Simulation summary

the reactant complex of the gas-phase ligand exchange PtH3F3 + BH3 → PtH4F2 + BH2F, triplet by ωB97X-D3(BJ) → r(Pt–F) of the scissile bond 2.35 Å, Mayer bond index of the Pt-F bond that the reaction cleaves 0.09, r(B–H) of the scissile bond 1.28 Å, Mayer bond index of the B-H bond that the reaction cleaves 0.67, r(Pt–H) for the bond made in the reaction 3.24 Å, MBO(Pt–H) for the bond formed during the reaction 0.00